r2SCAN+SOC predicts that ScZn3 (No. 221) has a density of states within about 0.2 eV of the Fermi level of 0.758 states/eV per atom and a mean Fermi velocity of 5.185 10⁵ m/s.
DFT-PBEsol predicts that ScZr2Al (No. 123) has a bulk modulus of 89 GPa.
DFT-r2SCAN gives AlB2P3 (No. 156) (+0.75% uniaxial deformation along [0001]) a lowest optical phonon at the zone centre (negative if imaginary) of 125.9 cm⁻¹.
BLYP gives Ti6Ga2O (No. 225) (remark: doubtful: it includes the strain energy of another functional's geometry) a formation energy of -0.81 eV/atom.
PET-MAD-S 1.6 (machine-learned potential) predicts that HfZrGe2O8 (No. 119) (+1.6% biaxial strain in (100), no Poisson relaxation) has an energy relative to the unstrained cell of 10.07 meV/atom and a mean in-plane stress, positive in tension of 8.279 GPa.
B1WC gives AlB3N4 (No. 115) (biaxially strained by +3.6% in the (001) plane) a theoretical band gap of 4.24 eV.
MACE-MPA-0 (machine-learned potential) predicts that Cd4SnSiO8 (No. 82) has a shear modulus (Hill average) of 15.26 GPa, a Young's modulus (Hill average) of 42.66 GPa, an elastic constant C11 of 83.69 GPa, an elastic constant C12 of 66.18 GPa, an elastic constant C13 of 58.19 GPa and an elastic constant C33 of 92.29 GPa.
PET-OMAD-S+D3(BJ) (machine-learned potential) predicts that AgIn3Sb2Te2 (No. 115) (biaxially strained by +2% in the (001) plane) has an energy relative to the unstrained cell of 3.641 meV/atom and a mean in-plane stress, positive in tension of 0.804 GPa.
EV93 predicts that Ca2OsO6 (No. 147) (in the Sr2OsO6 lattice) (remark: doubtful) has a mean electronic relative permittivity of 6.929 and a long-wavelength refractive index (mean over directions) of 2.632.
WC predicts that MgCdSSe (No. 156) (under an applied pressure of 1.5 GPa) has a mean electron effective mass of 0.16 m_e.
optB86b-vdW predicts that YRhNi2 (No. 12) has a density of states within about 0.4 eV of the Fermi level of 1.136 states/eV per atom, a spin polarisation near the Fermi level of -20.87 % and a largest spin moment on one atom of 0.331 μB.
r2SCAN-L predicts that LaPdSi (No. 187) has a formation energy of -0.91 eV/atom.
r2SCAN+D3(BJ) gives CaCl2 (No. 60) (remark: doubtful: it includes the strain energy of another functional's geometry) an energy relative to the Pnnm structure of -1.98 meV/atom.
PET-OMat-S (machine-learned potential) gives Cs4STe (No. 166) (remark: without LO-TO splitting) a highest zone-center phonon frequency of 134 cm-1.
SevenNet-0 (machine-learned potential) gives ScV2Al4 (No. 139) a lowest optical phonon at the zone centre (negative if imaginary) of 95.37 cm⁻¹.
MACE-MPA-0 (machine-learned potential) predicts that NiCu3In2 (P-3m1) (+2.4% biaxial strain in the (10-10) plane, other dimensions held) (remark: without LO-TO splitting) has a highest zone-center phonon frequency of 169 cm-1.
DFT (LDA) predicts that rutile TiO2 ([110]–[001] shear strain: +5.4%) has a theoretical band gap of 1.74 eV. In the lab, unstrained TiO2 (rutile, P42/mnm) shows a band gap of 3.02 eV (direct).
Stillinger-Weber (force field) predicts that Hg5S4Te (R3m) has an elastic constant C44 of 19.08 GPa, a Poisson's ratio (Hill average) of 0.353, a longitudinal speed of sound in a polycrystal of 3.356 km/s, a transverse speed of sound in a polycrystal of 1.599 km/s and an elastic Debye temperature of 179.5 K.
DFT-PBEsol gives Ba2ZrS2Se2 (No. 139) (remark: doubtful: the gap is so narrow that the bands may be inverted) a hole mass (harmonic mean over directions) of 0.511 m_e.
OFR2 predicts that LaNiZn4 (No. 187) has a density of states within about 0.2 eV of the Fermi level of 0.587 states/eV per atom.
r2SCAN-L gives MgSiO3 (Ibam) (remark: doubtful: it includes the strain energy of another functional's geometry) a formation energy of -2.88 eV/atom. In experiments on MgSiO3 (I), the formation enthalpy is -3.2107 eV/atom (298.15 K, HF solution calorimetry).
DFT-PBEsol gives α-Ca (+1.5% uniaxial deformation along [111]) a resistivity times mean free path, ρλ (in the basal plane) of 11.43 10⁻¹⁶ Ω m², a resistivity times mean free path, ρλ (along c) of 12.91 10⁻¹⁶ Ω m², an energy relative to the unstrained cell of 0.991 meV/atom and a uniaxial stress, positive in tension of 0.532 GPa.
DFT-r2SCAN predicts that MgScInGa (Pmmm) has a theoretical band gap of 0.00 eV.
DFT-PBEsol gives zinc-blende GaAs (No. 216) ([001]–[110] shear strain: +4.5%) a lowest optical phonon at the zone centre (negative if imaginary) of 255.7 cm⁻¹.